Computed values

Pb4 S1 Se3 [Pm-3m, cubic] | DFT-PBE | lowest optical phonon frequency at Γ (imaginary shown as negative): -52.39 cm^-1
Ge3 Si1 [P-4m2, tetragonal] | PET-MAD-S 1.6 (machine-learned potential) | lowest optical phonon frequency at Γ (imaginary shown as negative): 93.27 cm^-1
Se4 Si1 Sn1 [Fmm2, orthorhombic] | MACE-MPA-0 (machine-learned potential) | lowest optical phonon frequency at Γ (imaginary shown as negative): 27.36 cm^-1
niobium(IV) selenide (NbSe<sub>2</sub>), 2D form, uniaxial strain ε<sub>yy</sub> = +1.5%, y in-plane and ⊥ shortest lattice vector | MACE-MPA-0 (machine-learned potential) | lowest optical phonon frequency at Γ (imaginary shown as negative): 110.4 cm^-1
bismuth monophosphide (BiP) [R3m, rhombohedral] | DFT-PBEsol | lowest optical phonon frequency at Γ (imaginary shown as negative): 131.5 cm^-1
4H-carborundum | DFT-r2SCAN | lowest optical phonon frequency at Γ (imaginary shown as negative): 200.3 cm^-1
As2 Ga1 In2 Sb1 [P3m1, trigonal] | DFT-PBE | lowest optical phonon frequency at Γ (imaginary shown as negative): 36.39 cm^-1
wurtzite AlN [P63mc] | vdW-DF-C09 | lowest optical phonon frequency at Γ (imaginary shown as negative): 231.7 cm^-1
Cs<sub>3</sub>Mn<sub>2</sub>CrF<sub>12</sub> (cesium manganese chromium fluoride) [Amm2, orthorhombic] | PET-OMat-S (machine-learned potential) | lowest optical phonon frequency at Γ (imaginary shown as negative): 33.67 cm^-1
gallium(II) telluride (GaTe), 2D form | optB88-vdW | lowest optical phonon frequency at Γ (imaginary shown as negative): 48.42 cm^-1
vanadium(III) oxide chloride (VOCl) [Pmmn, orthorhombic], +2.25% equibiaxial strain in (001) | SevenNet-0+D3(BJ) (machine-learned potential) | lowest optical phonon frequency at Γ (imaginary shown as negative): 60.80 cm^-1
Cr4C3N [Pm-3m] | SevenNet-0 (machine-learned potential) (remark: not the ground state) | lowest optical phonon frequency at Γ (imaginary shown as negative): -111.1 cm^-1
Pt-Ni-Al compound Pt<sub>3</sub>NiAl<sub>4</sub> [R3, rhombohedral], +0.5% equibiaxial strain in (0001) | DFT-r2SCAN | lowest optical phonon frequency at Γ (imaginary shown as negative): 96.14 cm^-1
Sr<sub>2</sub>TiSnO<sub>6</sub> (strontium titanium tin oxide) [P4/mmm, tetragonal] | DFT-PBE | lowest optical phonon frequency at Γ (imaginary shown as negative): -229.7 cm^-1 | direction-averaged optical dielectric constant: 5.006
Ti-Nb-Ru compound TiNbRu<sub>2</sub> [P4/mmm, tetragonal], uniaxially strained by -2.25% along [110] | PET-OMat-S (machine-learned potential) | lowest optical phonon frequency at Γ (imaginary shown as negative): 128.6 cm^-1
HfMoO<sub>5</sub> (hafnium molybdenum oxide) [C2/m, monoclinic], uniaxially strained by -0.8% along [100] | PET-OMat-S (machine-learned potential) | lowest optical phonon frequency at Γ (imaginary shown as negative): 31.97 cm^-1
cubic boron monophosphide, (110)-plane biaxial strain: +2.4%, cell clamped out of plane | DFT-PBEsol | lowest optical phonon frequency at Γ (imaginary shown as negative): 758.5 cm^-1 | direction-averaged optical dielectric constant: 9.384 | static refractive index n(0) averaged over directions: 3.063 [expt.: unstrained BP (F-43m): refractive index = 3 (at 632.8 nm, 298 K, Brewster angle); unstrained BP (zinc-blende, F-43m): electronic permittivity = 8.2]
Nb-Co-Pb compound NbCoPb [F-43m, cubic] | DFT-PBEsol | lowest optical phonon frequency at Γ (imaginary shown as negative): 182.2 cm^-1
Ba<sub>2</sub>ZrTiO<sub>6</sub> (barium zirconium titanium oxide) [Fm-3m, cubic] | PET-OMat-S (machine-learned potential) | lowest optical phonon frequency at Γ (imaginary shown as negative): 64.43 cm^-1
Sn3SiSe8 [C2/m] | PET-MAD-S 1.6 (machine-learned potential) | lowest optical phonon frequency at Γ (imaginary shown as negative): -124.5 cm^-1
tetragonal barium titanium oxide [P4mm, tetragonal], uniaxially strained by -2% along [100] | rigid-ion Morse (force field) (remark: doubtful) | lowest optical phonon frequency at Γ (imaginary shown as negative): 192.7 cm^-1
Sn<sub>3</sub>Si<sub>5</sub> (tin silicide) [R3m, rhombohedral] | PET-OMAD-S (machine-learned potential) | lowest optical phonon frequency at Γ (imaginary shown as negative): 36.55 cm^-1
Cd3 Hg1 Se2 Te2 [Pmm2, orthorhombic] | PBE+D3 | lowest optical phonon frequency at Γ (imaginary shown as negative): 16.67 cm^-1
Ge2Sc2Te5 [P-3m1] | rVV10 | lowest optical phonon frequency at Γ (imaginary shown as negative): -29.25 cm^-1